Calculated properties

- HfZrNb$_{2}$Se$_{6}$Te$_{2}$ [Pm]: revTPSS (remark: doubtful: it includes the strain energy of another functional's geometry) alloy formation enthalpy from the Pm parent compounds HfNbSe$_{3}$Te and ZrNbSe$_{3}$Te 2.546 meV atom⁻¹